First-principles data

Calculations on tetragonal CoFeMgNb (P4/mmm) (superlattice, 2/2 stacking) with GGA-PBEsol yield an enthalpy of formation of -0.03 eV atom⁻¹. With rVV10, we obtain for a two-dimensional structure of ordered Ga0.5Al0.5Se0.5S0.5 (remark: doubtful) an ionization energy of 5.62 eV. Calculations on Ir4Rh (I4/m) with PBEsol+SOC yield a calculated band gap of 0.00 eV. With MACE-MPA-0 (machine-learned potential), we obtain for tetragonal AuCuSn (I4/mmm) an enthalpy of formation of -0.09 eV atom⁻¹.